DFT results

transition-state theory on r²SCAN+rVV10 predicts that the reaction [C6H5N]H* + AlMe2(OiPr) → [C6H5N]AlMe(OiPr)* + CH4 (AlMe2(OiPr) = isopropoxodimethylaluminium) at a full inhibitor layer of aniline (bound by aniline → C6H6N* + ½ H2; 2.7 per nm²) on bare tungsten(110) (at a gas pressure of 10 Pa, in a 1.48 nm² simulation cell) (remark: not checked against measurements; with estimated vibrations) has a log10 of the net turnover frequency in s⁻¹ at 150 °C, neglecting competing reactions of -2.2, a log10 of the net turnover frequency in s⁻¹ at 250 °C, neglecting competing reactions of -1.7 and a log10 of the net turnover frequency in s⁻¹ at 350 °C, neglecting competing reactions of -1.9.

transition-state theory on optB88-vdW//r²SCAN+rVV10 predicts that the reaction O-H* + HfCl4 → O-HfCl3* + HCl at a full inhibitor layer of butanoic acid (bound by nPrCOOH + OH* → C4H7O2* + H2O; 5.0 per nm²) on amorphous HfO2 with 6.7 OH per nm² (1.19 nm² cell, gas at 10 Pa) (remark: not checked against measurements; a lower path may exist; from a constrained structure, not a true saddle; one patch of a glass that a learned potential made; the final products' energy is unknown; with estimated vibrations) has a log10 of the net turnover frequency in s⁻¹ at 150 °C, neglecting competing reactions of -34.1, a log10 of the net turnover frequency in s⁻¹ at 250 °C, neglecting competing reactions of -27.8 and a log10 of the net turnover frequency in s⁻¹ at 350 °C, neglecting competing reactions of -23.5.

transition-state theory on rev-vdW-DF2//r²SCAN+rVV10 predicts that the reaction C12H28NSi* → CH2* + C11H26NSi* at a full inhibitor layer of (dimethylamino)dimethyl(octyl)silane (bound by SiMe2(nOct)(NMe2) → SiC12H28N* + ½ H2; 1.9 per nm²) on bare ruthenium(0001) (1.57 nm² supercell) (remark: r2SCAN+rVV10 missed its lab check on layers' densities and losses; faster ways of decomposing weren't searched; some of the layer's molecules broke further as it was packed; the product can fall back, so it assumes a further step that takes 1 s; the products may lie far above their lowest places; the reference surface relaxed to a lower form; with estimated vibrations) has a log10 of the net turnover frequency in s⁻¹ at 150 °C, neglecting competing reactions of 0.4, a log10 of the net turnover frequency in s⁻¹ at 250 °C, neglecting competing reactions of 0.3, a log10 of the net turnover frequency in s⁻¹ at 350 °C, neglecting competing reactions of 0.2 and a log10 of the net turnover frequency in s⁻¹ at 450 °C, neglecting competing reactions of 0.1.

transition-state theory on HSE06-D3(BJ)//r²SCAN+rVV10 predicts that the reaction O-[C6H11]* + Hf(NMe2)4 → O-Hf(NMe2)3* + [C6H11]NMe2* (Hf(NMe2)4 = tetrakis(dimethylamido)hafnium) at a full inhibitor layer of 3-hexyne (bound by hexyne + H* → C6H11*; 2.8 per nm²) on native oxide of Co metal (wurtzite CoO(0001) model, 5.7 bridging OH groups per nm²) (at a gas pressure of 10 Pa, in a 1.40 nm² simulation cell) (remark: not checked against measurements; from a constrained structure, not a true saddle; other bonds change too; the final products' energy is unknown; with estimated vibrations) has a log10 of the net turnover frequency in s⁻¹ at 150 °C, neglecting competing reactions of -48.9, a log10 of the net turnover frequency in s⁻¹ at 250 °C, neglecting competing reactions of -40.6 and a log10 of the net turnover frequency in s⁻¹ at 350 °C, neglecting competing reactions of -34.9.

transition-state theory on optB88-vdW//r²SCAN+rVV10 predicts that the reaction O-H* + SiH2I2 → O-SiH2I* + HI at a full inhibitor layer of (dimethylamino)trimethylsilane (bound by SiMe3(NMe2) + H* → SiC3H9* + C2H7N; 2.8 per nm²), less one molecule per cell, on amorphous SiO2 with 4.1 OH per nm² (1.45 nm² cell, gas at 10 Pa) (remark: not checked against measurements; from a constrained structure, not a true saddle; one patch of a glass that a learned potential made; the slab has a lower form; with estimated vibrations) has a log10 of the net turnover frequency in s⁻¹ at 250 °C, neglecting competing reactions of -4.2, a log10 of the net turnover frequency in s⁻¹ at 400 °C, neglecting competing reactions of -3.5 and a log10 of the net turnover frequency in s⁻¹ at 550 °C, neglecting competing reactions of -3.0.

transition-state theory on r²SCAN+rVV10 predicts that the reaction Mo(MeCp)(CO)2(NO) → Mo(MeCp)(CO)(NO)* + CO (Mo(MeCp)(CO)2(NO) = dicarbonyl(methylcyclopentadienyl)(nitrosyl)molybdenum) on a-Ta2O5 with an OH site density of 4.7 sites/nm² (at a gas pressure of 10 Pa, in a 1.27 nm² simulation cell) (remark: this method missed its lab check on sticking probabilities; one patch of a glass that a learned potential made; other bonds change too; the slab has a lower form; with estimated vibrations) has a log10 of the net turnover frequency in s⁻¹ at 150 °C, neglecting competing reactions of -4.6, a log10 of the net turnover frequency in s⁻¹ at 250 °C, neglecting competing reactions of -4.2, a log10 of the net turnover frequency in s⁻¹ at 350 °C, neglecting competing reactions of -3.9 and a log10 of the net turnover frequency in s⁻¹ at 450 °C, neglecting competing reactions of -3.7.

transition-state theory on optB88-vdW//r²SCAN+rVV10 gives the reaction C2H3O2* + H2O → AcOH + OH* at a full inhibitor layer of acetic acid (bound by AcOH → C2H3O2* + ½ H2; 7.2 per nm²) on bare platinum(111) (at a gas pressure of 10 Pa, in a 1.67 nm² simulation cell) (remark: r2SCAN+rVV10 missed its lab check on layers' densities and losses; a higher saddle may lie on the way; includes a rearrangement of the surface) a log10 of the net turnover frequency in s⁻¹ at 150 °C, neglecting competing reactions of -3.4, a log10 of the net turnover frequency in s⁻¹ at 250 °C, neglecting competing reactions of -1.7, a log10 of the net turnover frequency in s⁻¹ at 350 °C, neglecting competing reactions of -1.0 and a log10 of the net turnover frequency in s⁻¹ at 450 °C, neglecting competing reactions of -0.7.

transition-state theory on optB88-vdW//r²SCAN+rVV10 gives the reaction Hf(NMe2)4 → Hf(NMe2)3* + NMe2* (Hf(NMe2)4 = tetrakis(dimethylamido)hafnium) at a full inhibitor layer of aniline (bound by aniline → aniline*; 0.9 per nm²) on fluorine-functionalized amorphous Al2O3 at a coverage of 7.2 F/nm² (at a gas pressure of 10 Pa, in a 1.11 nm² simulation cell) (remark: not checked against measurements; from a constrained structure, not a true saddle; in the adsorbed product the ligand only bridges to the surface; no saddle was found; one patch of a glass that a learned potential made; the product can fall back, so it assumes a further step that takes 1 s; the slab has a lower form; with estimated vibrations) a log10 of the net turnover frequency in s⁻¹ at 150 °C, neglecting competing reactions of 3.7, a log10 of the net turnover frequency in s⁻¹ at 250 °C, neglecting competing reactions of 1.8 and a log10 of the net turnover frequency in s⁻¹ at 350 °C, neglecting competing reactions of -1.4.